{"formula": "amorphous HfO2 with 6.7 OH/nm²", "case": "reaction C4H11O3Si* + H2O → Si(nBu)(OH)3 + OH* at a full inhibitor layer of butyltrihydroxysilane (bound by Si(nBu)(OH)3 + OH* → SiC4H11O3* + H2O; 4.2 per nm²), 1.19 nm² supercell", "xc": "rev-vdW-DF2//r2SCAN+rVV10", "remark": "r2SCAN+rVV10 missed its lab check on layers' densities and losses; a higher saddle may lie on the way; a lower path may exist; one patch of a glass that a learned potential made; the reference surface relaxed to a lower form", "activation barrier (from the adsorbed state) [eV]": 1.03, "transition-state energy (relative to the separated reactants) [eV]": 0.23}